{"formula": "monoclinic titanium palladium sulfide (Ti₄PdS₈)", "sg": "#12", "xc": "HSE06", "electronic density of states near the Fermi level (within about 0.4 eV) [states/eV per atom]": 0.187}
{"formula": "hexagonal intermetallic ScNi₅", "sg": "#191", "case": "Al_Ni defect (6-fold site), 3.33% Al", "xc": "PBEsol", "electronic density of states near the Fermi level (within about 0.4 eV) [states/eV per atom]": 1.110, "electron spin polarization in an energy window around E_F [%]": -11.31, "largest on-site spin moment [μ_B]": 0.180}
{"formula": "TaMo15", "sg": "Pm-3m", "case": "neutral H interstitial, 32-atom cell", "xc": "PBEsol", "electronic density of states near the Fermi level (within about 0.4 eV) [states/eV per atom]": 0.613}
{"formula": "AlB2-type ScB₂", "case": "Ca_Sc defect, 1 in 8", "xc": "HSE06", "electronic density of states near the Fermi level (within about 0.4 eV) [states/eV per atom]": 0.219}
{"formula": "hexagonal vanadium sulfide (V₃S₄)", "sg": "#176", "xc": "HSE06", "electronic density of states near the Fermi level (within about 0.4 eV) [states/eV per atom]": 0.244}
{"formula": "rhombohedral Hf₄Ti₃C₃N₄", "sg": "#160", "xc": "r2SCAN+SOC", "electronic density of states near the Fermi level (within about 0.4 eV) [states/eV per atom]": 0.301}
{"formula": "Hf10In3Sb3", "sg": "P-62m", "xc": "r²SCAN", "electronic density of states near the Fermi level (within about 0.4 eV) [states/eV per atom]": 0.574}
{"formula": "monoclinic intermetallic ScZr₄In", "sg": "#12", "case": "Nb_Sc defect, 1 in 6", "xc": "PBEsol", "electronic density of states near the Fermi level (within about 0.4 eV) [states/eV per atom]": 1.166}
{"formula": "trigonal calcium yttrium nickel arsenide (CaYNi₂As₂)", "sg": "#164", "case": "Zr_Ca defect, 1 in 4", "xc": "r²SCAN", "electronic density of states near the Fermi level (within about 0.4 eV) [states/eV per atom]": 0.440}
{"formula": "K2NiF4-type Sr₂VO₄", "case": "Mg_V defect, 1 in 5", "xc": "PBEsol", "electronic density of states near the Fermi level (within about 0.4 eV) [states/eV per atom]": 0.298, "electron spin polarization in an energy window around E_F [%]": 31.43, "total spin moment per cell [μ_B]": 1.197, "largest on-site spin moment [μ_B]": 0.231}
{"formula": "tetragonal lanthanum molybdenum oxide (La₂Mo₂O₇)", "sg": "#141", "case": "S_O defect (next to 4 La), 1 in 28", "xc": "r²SCAN", "electronic density of states near the Fermi level (within about 0.4 eV) [states/eV per atom]": 0.246, "electron spin polarization in an energy window around E_F [%]": 99.99, "total spin moment per cell [μ_B]": 16, "largest on-site spin moment [μ_B]": 1.360}
{"formula": "tetragonal intermetallic MnFe₂Ni", "sg": "#99", "xc": "r²SCAN", "electronic density of states near the Fermi level (within about 0.4 eV) [states/eV per atom]": 0.784, "electron spin polarization in an energy window around E_F [%]": -12.63, "largest on-site spin moment [μ_B]": 3.027}